Task: estimate the PBEsol result for V5Al4 in I4/mmm.
Answer: average volume per atom 13.9 Å^3/atom

Task: estimate the r2SCAN+D4 result for monoclinic CdLi<sub>4</sub>N<sub>2</sub> in C2/m (biaxially strained by +1.2% in the (0001) plane).
Answer: hole effective mass m<sub>h</sub>* harmonically averaged over directions 1.199 m0, median of the energy distribution of optical transitions 4.052 eV, strain-induced change in total energy 1.447 meV per atom and average in-plane stress (tensile positive) 1.775 GPa

Task: estimate the HSE06 result for AlB3P3As in Cm.
Answer: computed min. direct gap 1.629 eV

Q: What does PBEsol give for tetragonal SnCdBeO<sub>4</sub> in I-4?
A: The Debye temperature (elastic) is 352.1 K.

Q: What does r2SCAN give for monoclinic SnS<sub>2</sub>O<sub>8</sub> in C2/m (remark: doubtful)?
A: The hole effective mass m<sub>h</sub>* harmonically averaged over directions is 5.504 m0.

Task: estimate the PBEsol result for RuInO4 in P21/c (-1.5% biaxial strain in the (001) plane) (remark: doubtful).
Answer: strain-induced change in total energy 4.882 meV per atom and average in-plane stress (tensile positive) -4.141 GPa

Task: estimate the r2SCAN result for cubic NbRb<sub>2</sub>Br<sub>6</sub> in Fm-3m.
Answer: a-axis lattice constant 10.60 angstrom, ρ 4.140 g/cm^3 and average nearest-neighbor distance ⟨d<sub>NN</sub>⟩ 2.836 angstrom

Task: estimate the PET-OMAD-S (machine-learned potential) result for IrRu6 in R-3m.
Answer: E<sub>f</sub> 0.08 eV/atom

Q: What does r2SCAN give for monoclinic Ga<sub>8</sub>LaSr in C2/m (biaxially strained by +0.5% in the (001) plane)?
A: The average DOS within approximately ±0.2 eV of the Fermi level is 0.269 states/eV per atom.

Task: estimate the r2SCAN result for Zr3Nb3Ir2 in Pmm2 (on the lattice of Ti3Nb3Ir2).
Answer: average nearest-neighbor distance ⟨d<sub>NN</sub>⟩ 2.590 angstrom and mean distance d<sub>avg</sub> of the 14 nearest atoms from the Zr site 2.949 angstrom

Task: estimate the HSE06 result for monoclinic BiNiNb<sub>2</sub> in P2<sub>1</sub>/m (biaxially strained by -0.5% in the (010) plane).
Answer: computed band-gap energy 0.00 eV

Task: estimate the r2SCAN result for CsRbNa2Cd2O4 in C2 (+2.4% biaxial strain in the (001) plane).
Answer: a-axis lattice constant 7.440 angstrom, unit cell dimension b 10.54 angstrom, cell length c 6.107 angstrom, ρ 4.817 g/cm^3, average nearest-neighbor distance ⟨d<sub>NN</sub>⟩ 2.421 angstrom and shortest Cd nearest-neighbour distance 2.235 angstrom

Task: estimate the r2SCAN result for C15 Co<sub>2</sub>Nb in Fd-3m (uniaxial strain ε = -1.5% along [001]).
Answer: strain-induced change in total energy 2.623 meV per atom and uniaxial stress (tension positive) -4.372 GPa

Task: estimate the PET-OMat-S (machine-learned potential) result for rhombohedral SnCdMg<sub>3</sub>O<sub>6</sub> in R3m.
Answer: average volume per atom 13.8 Å^3/atom

Task: estimate the vdW-DF-C09 result for ScSn2TaO6 in Fm-3m.
Answer: computed band-gap energy 1.84 eV

Q: What does mBEEF give for trigonal AlSbSiS in P3m1 (lattice parameters set to AlAsSiS values)?
A: The average DOS within approximately ±0.2 eV of the Fermi level is 0.064 states/eV per atom.